Calculated properties

Task: estimate the DFT (r2SCAN) result for MgZr₂In₅ intermetallic (Pbam, #55).
Answer: volume per atom 21.8 A^3/atom

Task: estimate the RPBE result for the (100) surface of InSb2Te (P4/mmm).
Answer: RPBE Ead(CO) -0.02 eV